DD-PBE0 on HSE06 geometries predicts that a pair made of a Ga substitutional and Ni in an interstitial position in diamond cubic Si (Fd-3m) (charge 0, spin 1/2, about Cs symmetry, nucleus: Si with 4 Si at 2.34 to 2.46 Å and 1 Ni at 2.36 Å, 2.36 Å from the atom with the most spin, mean of 2 alike) (remark: the isotropic part lacks core polarization) has a Si-29 contact hyperfine constant of 10.5 MHz and an axial component b of the ²⁹Si hyperfine tensor (A∥ = a + 2b) of 1.08 MHz. DD-PBE0 on HSE06 geometries gives Be on Si's site next to Cl on C's site in 4H-SiC (P63mc) (4H polytype, charge 0, spin 1/2, on the hexagonal site of C and the quasi-cubic site of Si, about C1 symmetry, nucleus: Si with 4 C at 1.88 to 1.89 Å and 1 Si at 2.63 Å, 2.63 Å from the atom with the most spin) (remark: rough, as it's sensitive to the k-mesh; the isotropic part lacks core polarization) a Si-29 contact hyperfine constant of -39.3 MHz and an axial component b of the ²⁹Si hyperfine tensor (A∥ = a + 2b) of -1.48 MHz.